First-principles data

Task: estimate the HSE06 (partly with r²SCAN force constants) + T-matrix and Boltzmann transport result for Sn on C's site in 4H-SiC (space group P63mc) (4H polytype, hexagonal (h) C site, neutral, 1e20 defects/cm³, averaged over directions) (remark: the same calculation in r2SCAN missed its lab check; from a small supercell, whose images affect the defect strongly).
Answer: lattice thermal conductivity at 300 K with defect scattering from the mass difference only 164 W/(m K) and lattice thermal conductivity at 300 K with defect scattering from force-constant changes only 284 W/(m K)

Task: estimate the r²SCAN + T-matrix and Boltzmann transport result for La on Zn's site in wurtzite ZnO (space group P63mc) (charge +1, no free-carrier scattering, 1e20 defects/cm³, averaged over directions) (remark: this method missed its lab check on dopants that give free carriers; the defect's scattering is probably a little low).
Answer: lattice thermal conductivity κL at 300 K for a boundary mean free path of 20 nm 8.92 W/(m K), lattice thermal conductivity κL at 300 K for a boundary mean free path of 100 nm 14.8 W/(m K) and lattice thermal conductivity κL at 300 K for a boundary mean free path of 1000 nm 20.1 W/(m K)

Task: estimate the HSE06 (partly with r²SCAN force constants) + T-matrix and Boltzmann transport result for the As_N defect in GaN (uncharged defects at 1E20/cm3, mean over crystal directions) (remark: the same calculation in r2SCAN missed its lab check).
Answer: lattice thermal conductivity at 300 K with defect scattering from the mass difference only 172 W/(m K) and lattice thermal conductivity at 300 K with defect scattering from force-constant changes only 157 W/(m K)

Task: estimate the HSE06 (partly with r²SCAN force constants) + T-matrix and Boltzmann transport result for the Sc_Zn defect in GaInZnO₄ (space group R3m, no. 160) (ordered host, 1×10²⁰ defects per cm³ in charge state +1, excluding free-carrier scattering) (remark: the same calculation in r2SCAN missed its lab check on dopants that give free carriers; the defect's scattering is probably a little low; the real, disordered material conducts heat much less well).
Answer: in-plane (⊥ c) lattice thermal conductivity at 300 K 26.8 W/(m K) and phonon thermal conductivity parallel to the c-axis at T = 300 K 19.2 W/(m K)

Q: What does HSE06 (partly with r²SCAN force constants) + T-matrix and Boltzmann transport give for In on Al's site in zinc-blende AlP (space group F-43m) (neutral) (remark: the same calculation in r2SCAN missed its lab check)?
A: The lattice thermal conductivity at 300 K for a defect concentration of 1 × 10¹⁷ cm⁻³ is 105 W/(m K), the κL at 300 K with 1 × 10¹⁸ defects/cm³ is 99.9 W/(m K), the phonon contribution to the thermal conductivity at 300 K with 1 × 10¹⁹ defects per cm³ is 82.2 W/(m K), the phononic thermal conductivity at 300 K with 1 × 10²⁰ defects per cubic centimeter is 47.1 W/(m K) and the lattice part of the thermal conductivity at 300 K with 1 × 10²¹ defects per cm³ is 16.4 W/(m K).

Q: What does r²SCAN + T-matrix and Boltzmann transport give for the C_N defect in AlN (uncharged, spin moment 1 μB per defect, 1e20 defects per cm³) (remark: this method missed its lab check; leaves out scattering by the defect's spin or reorientation)?
A: The in-plane (⊥ c) lattice thermal conductivity at 300 K is 127 W/(m K) and the phonon thermal conductivity parallel to the c-axis at T = 300 K is 127 W/(m K).

Task: estimate the HSE06 (partly with r²SCAN force constants) + T-matrix and Boltzmann transport result for the Nb_Ga defect in monoclinic Ga₂O₃ (octahedral Ga site, +2 charge state, free-carrier scattering neglected, defect concentration 1×10²⁰ cm⁻³, directionally averaged) (remark: the same calculation in r2SCAN missed its lab check on dopants that give free carriers).
Answer: lattice thermal conductivity at 300 K with defect scattering from the mass difference only 16.1 W/(m K)

Task: estimate the r²SCAN + T-matrix and Boltzmann transport result for the Li_C defect in cubic diamond (C) (Q = +1 e, N_unpaired = 2, off-site relaxation of Li, free-carrier scattering omitted, N_defect = 1 x 10^20 cm^-3) (remark: this method missed its lab check on dopants that give free carriers; leaves out scattering by the defect's spin or reorientation; rough, as an atom is too loosely held to be harmonic).
Answer: lattice thermal conductivity κL at 300 K for a boundary mean free path of 20 nm 61.1 W/(m K), lattice thermal conductivity κL at 300 K for a boundary mean free path of 100 nm 158 W/(m K) and lattice thermal conductivity κL at 300 K for a boundary mean free path of 1000 nm 316 W/(m K)

Task: estimate the PBEsol (partly with r²SCAN force constants) + T-matrix and Boltzmann transport result for Er on Si's site in diamond cubic Si (space group Fd-3m) (charge -1, Er relaxed off the site, no free-carrier scattering, 1e20 defects/cm³) (remark: the same calculation in r2SCAN missed its lab check on dopants that give free carriers; from a small supercell, whose images affect the defect strongly; rough, as it relaxed to another structure than r2SCAN's; that move may be an artifact of one k-point; rough, as its distortion may be an artifact of one k-point).
Answer: lattice thermal conductivity at 300 K with defect scattering from the mass difference only 54.4 W/(m K) and lattice thermal conductivity at 300 K with defect scattering from force-constant changes only 44.5 W/(m K)

Task: estimate the PBEsol (partly with r²SCAN force constants) + T-matrix and Boltzmann transport result for the Mg_Be defect in wurtzite BeO (space group P6₃mc, no. 186) (uncharged defects at 1E20/cm3, mean over crystal directions) (remark: the same calculation in r2SCAN missed its lab check).
Answer: lattice thermal conductivity at 300 K with defect scattering from the mass difference only 259 W/(m K) and lattice thermal conductivity at 300 K with defect scattering from force-constant changes only 238 W/(m K)

Q: What does r²SCAN + T-matrix and Boltzmann transport give for the Ti_In defect in bixbyite In₂O₃ (In position of site symmetry C2, defect charge +1, electron-phonon scattering not included) (remark: this method missed its lab check on dopants that give free carriers; the defect's scattering is probably a little low)?
A: The lattice thermal conductivity at 300 K for a defect concentration of 1 × 10¹⁷ cm⁻³ is 13.4 W/(m K), the κL at 300 K with 1 × 10¹⁸ defects/cm³ is 13.4 W/(m K), the phonon contribution to the thermal conductivity at 300 K with 1 × 10¹⁹ defects per cm³ is 13.3 W/(m K), the phononic thermal conductivity at 300 K with 1 × 10²⁰ defects per cubic centimeter is 12.6 W/(m K) and the lattice part of the thermal conductivity at 300 K with 1 × 10²¹ defects per cm³ is 9.49 W/(m K).

Q: What does HSE06 (partly with r²SCAN force constants) + T-matrix and Boltzmann transport give for the Fe_Al defect in corundum (Al₂O₃) (neutral defect with 5 unpaired electrons, directionally averaged) (remark: the same calculation in r2SCAN missed its lab check; leaves out scattering by the defect's spin or reorientation)?
A: The lattice thermal conductivity at 300 K for a defect concentration of 1 × 10¹⁷ cm⁻³ is 37.3 W/(m K), the κL at 300 K with 1 × 10¹⁸ defects/cm³ is 37.3 W/(m K), the phonon contribution to the thermal conductivity at 300 K with 1 × 10¹⁹ defects per cm³ is 36.8 W/(m K), the phononic thermal conductivity at 300 K with 1 × 10²⁰ defects per cubic centimeter is 33.2 W/(m K) and the lattice part of the thermal conductivity at 300 K with 1 × 10²¹ defects per cm³ is 22.6 W/(m K).